First-principles data

Calculations on C6H6Br2N2O in P-1 (cell parameters taken from C6H6I2N2O) with HSE06+D3 yield a calculated electronic band gap of 4.09 eV.

With DFT-HSE06, we obtain for AlZn2Au8 in C2/m (-3% biaxial strain parallel to (100)) a cell volume per atom of 16.6 A^3/atom.

With HSE06+D3(BJ), we obtain for C4H7I2NS2 in Cc (under 2.5 GPa) (remark: doubtful) a hole conductivity effective mass (directional harmonic mean) of 2.411 m_e.

With DFT (LDA), we obtain for AlB2-type CrB2 in P6/mmm (+2% biaxial strain in the (0001) plane) a net spin moment of 0.04 Bohr magnetons per atom.

Calculations on SnNiY2O6 in P4/mmm with DFT-PBEsol yield a calculated electronic band gap of 0.00 eV.

With PBEsol+DMFT, we obtain for Fe5BPb2 in I4/mcm a largest long-lived d-shell local moment in the paramagnetic state of 2.147 μ_B, a largest instantaneous d-shell magnetic moment of 2.501 μ_B and a quasiparticle mass enhancement of 4.359.

With DFT (LDA), we obtain for half-Heusler IrNbGe a lowest Γ-point phonon frequency excluding acoustic modes (imaginary reported as negative) of 204.1 cm-1.

With WC, we obtain for Na4K2I5Cl in C2/m (+1.2% shear strain between [010] and [001]) a hole conductivity effective mass (directional harmonic mean) of 0.959 m_e.

Calculations on Zn4PbTe5 in I4/mmm with optPBE-vdW yield a formation enthalpy of -0.18 eV per atom.

With vdW-DF, we obtain for rock-salt zirconium nitride in Fm-3m a formation enthalpy of -1.96 eV per atom. When it is measured, the formation enthalpy is -87 kcal/mol, or -1.89 eV/atom (298 K).

With DFT-r2SCAN, we obtain for chalcopyrite silver aluminum selenide (uniaxial strain ∥ [001]: +0.5%) an onset energy of strong light absorption (abs. coeff. 10/μm) of 3.288 eV, a spectral reflectance at 589 nm of 21.79 %, a refractive index at 589 nm of 2.746, an optical constant k at λ = 589 nm of 0.108, a refractive index at 193 nm of 2.499 and an optical constant k at λ = 193 nm of 1.616. Experimentally, unstrained AgAlSe2 (chalcopyrite, I-42d) has a refractive index of 2.47.

With SCAN, we obtain for LuTe in P-6m2 (on the lattice of HfTe) a mean density of states in a window of roughly ±0.2 eV centred on E_F of 0.857 states/eV per atom and a Fermi-surface average of v_F of 4.205 10⁵ m/s.